First-principles data

PBEsol run on rhombohedral CdHg6Se7 (#160) finished: shear modulus (Hill average) = 14.47 GPa, Young's modulus (Hill average) = 39.71 GPa, elastic constant C11 = 76.56 GPa, elastic constant C12 = 41.90 GPa, elastic constant C13 = 36.76 GPa, elastic constant C33 = 80.85 GPa